First-principles data

Within HSE06 with spin-orbit coupling where it matters, at 300 K, Cd2O3Zn (No. 44) is found to have a density-of-states mass of the electrons in HSE06 of 0.18 mₑ.
Within HSE06 with spin-orbit coupling where it matters, at 300 K, P2SnZn (No. 115) is found to have a density-of-states mass of the electrons in HSE06 of 0.31 mₑ.
Within HSE06 with spin-orbit coupling where it matters, at 300 K, GeSSb (No. 17) (carriers: electrons) is found to have a density-of-states mass of the electrons in HSE06 of 1.11 mₑ.